crystal & space group & system & method & remark & ¹⁷O isotropic hyperfine coupling constant [MHz] & axial component of the ¹⁷O hyperfine tensor, (A∥ − A$_{iso}$)/2 [MHz] & ¹⁷O quadrupole coupling constant [MHz] & site spin magnetisation (Voronoi-cell integration) [electrons] \\
\hline
HfO$_{2}$ & Pca2$_{1}$ & defect pair of Mg at the Hf position and Ta at the Hf position, charge 0, spin 1/2, about C1 symmetry, nucleus: O with 3 Hf at 2.05 to 2.15 Å, 2.76 Å from the atom with the most spin & DD-PBE0 on HSE06 geometries & this charge is never the stable one; the electron may be partly the host's own & -5.11 & -4.52 & 2.31 & 0.024 \\